Simulation summary

ωB97M-V/SMD//B3LYP-D4 predicts that TS2 of HO2⁻-mediated oxidation of the Ge-Si bond in the Ge(SiH3)F2-SiH3 cluster (SiGe model) in aqueous solution (3 further explicit waters, etchant at 1 mol/L, multistep oxidation; at this point: Si-O forms and Ge-O breaks) has a bond order (Wiberg) of the Ge–Si linkage to the departing fragment of 0.91, an IAO partial charge of the central Ge of 0.92 e and an IAO partial charge of the leaving silicon atom of 0.49 e.
ωB97M-V/SMD//B3LYP-D4 predicts that the transition state for acid hydrolysis of the Ge-Si bond of Ge(SiH3)2(OH)-SiH3 (a SiGe cluster model) by H3O⁺ in water (3 further explicit waters, etchant at 1 mol/L, direct path with no adduct; at this point: Ge-O forms, Ge-Si breaks and H transfer) has a bond order (Wiberg) of the Ge–Si linkage to the departing fragment of 0.12, an IAO partial charge of the central Ge of 0.74 e, an IAO partial charge of the leaving silicon atom of -0.11 e and a Ge-O Wiberg bond order (forming bond) of 0.62.